- 1T-SnSSe: DFT-LDA bulk modulus B 40 GPa